With HSE06, we obtain for Al on Si's site next to Al on Si's site in 3C-SiC in F-43m (3C polytype, charge -1, spin 1/2, about C2v symmetry, nucleus: Si with 4 C at 1.85 to 1.89 Å, 3.57 Å from the atom with the most spin, mean of 4 alike) (remark: the isotropic part lacks core polarization) a principal ²⁹Si hyperfine value (smallest in size) of 7.48 MHz, a principal ²⁹Si hyperfine value (middle in size) of 7.87 MHz and a principal ²⁹Si hyperfine value (largest in size) of 8.20 MHz.